Simulation summary

Calculations on Al3InO6 in C2/m with r²SCAN (remark: doubtful: the cell and its end members may not have kept one structure) yield a mixing energy relative to Al2O3 and In2O3 in the P63/mmc structure of 85.76 meV atom⁻¹.